DFT results

[r2SCAN] HfTiO₄ (space group P2₁/m), neutral Hf vacancy (V_{Hf}), 24-site supercell: mean radial shift ⟨Δr⟩ of the defect's first neighbours (negative if inward) = 0.182 Å, maximum atomic displacement in the host lattice = 0.611 Å